We ran DFT-r2SCAN on Ni at the fcc Cu Σ19(331)[1-10] symmetric tilt grain boundary (one solute atom per 1.11 nm²) (remark: not checked against measurements) and found that its FS segregation energy with the solute in its most stable site on either fracture surface, substitutional site in bulk Cu as zero (negative = bound) is 0.04 eV.